DFT results

At the r2SCAN+rVV10 on rev-vdW-DF2 geometries level, an ordered monolayer of the carboxylic acid C12H25NO2 (R-COOH → RCOO* + H*, R = 11-aminoundecyl, H* on a surface anion) on bare rutile TiO2(110) (3.49 molecules per nm², 2 per cell) (remark: this kind of calculation missed its lab check; sensitive to the slab's thickness; such changes were mostly too negative; protons moved, so the layer isn't quite the equation's product) shows a vacuum level shift ΔE_vac on coating, excluding band bending of -2.54 eV. According to rev-vdW-DF2, Ti(OiPr)4 adsorbed on bare TiN(111), ending in Ti (coverage 0.68 per nm², reacted: split into TiC12H27O4 (on Ti) and H (on Ti), 2 C-H bonds opened and 1 Ti-H bond formed) (remark: the same calculation in r2SCAN+rVV10 missed its lab check; other products may be lower) has a reactive adsorption energy from the gas (negative if exothermic) of -6.56 eV. According to PBE0-D3(BJ) on r2SCAN+rVV10 geometries, the reaction Te-O + H2O → Te-OH + H-O of one molecule with one Te-O bond in amorphous TeO2 (at one 2.11 Å bond picked for a low transition state, with the attacked Te bonded to 4 O, and the leaving O to 2 Te at an angle of 125° to the bond) (remark: a learned potential made the glass) has a calculated band gap at Γ of the host cell before the molecule is added of 4.59 eV, a calculated supercell band gap at Γ with the unreacted molecule nearby of 4.75 eV, a calculated zone-center band gap of the transition-state supercell of 4.40 eV and a calculated product-state energy gap of the cell at the Gamma point of 4.25 eV. According to TASK, a Si dangling bond (backed by three C) with Sb in place of the Si near the interface of nitrided SiO2 on the polar faces of 4H-SiC (0.7 Å into the 4H-SiC from interface 1, the Si face, (0001), of 4H-SiC against nitrided SiO2) (remark: one site in one model; shallow levels aren't counted) has a q (stable for all E_F in the 4H-SiC gap) of 0.00 e. According to r2SCAN+rVV10, a shorted capacitor of tetragonal (P4mm) KNbO3 (001) between LaO-ended LaNiO3(001) electrodes (17 cation planes thick, ending in NbO2, cubic perovskite LaNiO3 strained to fit the film, started as one domain, polarity named as it started, at the interface that the polarization points toward) (remark: not checked against measurements; the film split into two opposed domains, so its polarization and field are only means) has a distance between the film's outermost cation plane and the first electrode plane of 2.12 Å, an intralayer buckling of the electrode's 1st layer of 0.26 Å, an area-normalized Bader charge of the adjacent half-electrode of 0.88 e/nm², a mean Bader charge q_Bader of the film's outermost O of -1.30 e and a maximum height of the film's O atoms above its outermost cation plane of 0.17 Å. According to DD-r2SCAN, a nearest-neighbor B_Al–Be_Al pair in w-AlN (in its lowest form at each charge) (remark: not checked against measurements) has a lowest diagonal component of the elastic dipole tensor in its principal axes, for charge state -1 and a Fermi level at the valence band edge (positive if it swells the crystal) of -23.9 eV, an elastic dipole P_mid (intermediate eigenvalue, positive for outward expansion of the crystal), charge -1, E_F = VBM of -16.1 eV and a largest elastic dipole eigenvalue at charge -1, Fermi energy at the valence-band maximum (positive if the lattice expands) of -14.3 eV. According to PBEsol ΔSCF on r2SCAN+rVV10 geometries, a Hf atom (in C12H33HfN4; bonded to 4 N, and to 2 O of the surface) of reacted Hf(NEtMe)4 (turned into C12H33HfN4 (with H from the slab, on Hf and O)) on (-111)-oriented monoclinic HfO2 with a hydroxylated surface holding 2.3 terminal OH, 2.3 bridged OH and 2.3 H2O per square nanometre (coverage 0.76 per nm²) (remark: its lab check passed, but had no case like this; its calibration, in a metal, may not carry over; other products may be lower; less sure for a transition metal in a compound) has a BE(Hf 4f7/2) relative to E_vac of the surface prior to adsorption (single-line experimental calibration) of 20.35 eV. According to r²SCAN, a nearest-neighbor Be_Ga–O_As pair in zincblende GaAs (F-43m) (charge 0, atom: O with 3 Ga at 2.01 Å, part of the defect) has a QTAIM atomic charge of O in the ground state of -1.17 e.